Calculated properties

compound	space group	case	method	remark	substitution energy E<sub>sub</sub> [eV]
GeO<sub>6</sub>Sr<sub>2</sub>Zr	Fm-3m, cubic	aluminum substitutional on germanium (Al<sub>Ge</sub>), substituted fraction x = 1/4	vdW-DF2	-	-2.9
CaSi<sub>3</sub>	I4/mmm, tetragonal	aluminum substitutional on silicon (Al<sub>Si</sub>) (site 2 of 2), substituted fraction x = 1/48	DFT-PBEsol	-	0.0
AgInS<sub>5</sub>Zn<sub>3</sub>	P1, triclinic	selenium substitutional on sulfur (Se<sub>S</sub>) (site 2 of 10), substituted fraction x = 1/20	DFT-PBEsol	-	0.3
K2HfH6	P-62m	Na substituting for K, 1 in 12	DFT-PBEsol	-	0.2
F<sub>6</sub>NaRe	Fm-3m, cubic	molybdenum substitutional on rhenium (Mo<sub>Re</sub>), substituted fraction x = 1/4	DFT-PBEsol	-	-2.3
Co<sub>6</sub>Ge<sub>2</sub>Si	P-62m, hexagonal	arsenic substitutional on germanium (As<sub>Ge</sub>), substituted fraction x = 1/6	DFT-PBEsol	-	0.1
Cd<sub>3</sub>S<sub>2</sub>Te	Fdd2, orthorhombic	iodine substitutional on sulfur (I<sub>S</sub>) (site 3 of 3), substituted fraction x = 1/8	mBEEF	doubtful: it includes the strain energy of another functional's geometry	1.4
AlCuSTe	I2<sub>1</sub>2<sub>1</sub>2<sub>1</sub>, orthorhombic	tin substitutional on aluminum (Sn<sub>Al</sub>), substituted fraction x = 1/8	DFT (r2SCAN)	-	2.2
Al<sub>6</sub>Cu<sub>3</sub>Ru	P3m1, trigonal	indium substitutional on aluminum (In<sub>Al</sub>) (site 1 of 6), substituted fraction x = 1/18	DFT (LDA)	doubtful: it includes the strain energy of another functional's geometry	0.7
C<sub>3</sub>Si<sub>7</sub>	Cm, monoclinic	antimony substitutional on silicon (Sb<sub>Si</sub>) (site 4 of 7), substituted fraction x = 1/21	DFT (LDA)	doubtful: it includes the strain energy of another functional's geometry	1.5
LaSi<sub>4</sub>Sr	I-4m2, tetragonal	barium substitutional on strontium (Ba<sub>Sr</sub>), substituted fraction x = 1/9	DFT (r2SCAN)	-	0.2
MgCr5Se8	I-4m2	Cl substituting for Se (next to 4 Cr), 1 in 16	DFT-PBEsol	-	-0.2